Simulation summary

At the r²SCAN+U level, the SrCaCo(PO4)2(001) surface (P-1, no. 2) (Co-terminated, with O beneath) shows a Co magnetic moment (topmost sites, within atomic spheres) of 2.53 μ_B.
According to r2SCAN, the (010) surface of Tl2Cu(SeO4)2·6H2O (P21/c) (ending in O over H) has an O surface-atom displacement along the outward normal, referenced to the slab center of -0.21 Å.
According to r²SCAN+rVV10 with HSE06 band edges, an O vacancy defect in C12H10CdN2O8 (P2/c, no. 13) (site 4g at 0.25 0.05 0.2, in equilibrium with the phases into which the crystal would decompose) (remark: Its formation energy is below zero at every Fermi level, so either the crystal takes up this defect in bulk, or a competing phase that would limit it isn't listed) has a formation energy at the VBM for charge state 0 of -1.61 eV.
At the HSE06 level, the GeSi3(100) surface (P-4m2, no. 115) (terminated by half a plane of Si, with GeSi beneath, from the bulk band edges) shows an E_vac − E_VBM of 5.5 eV.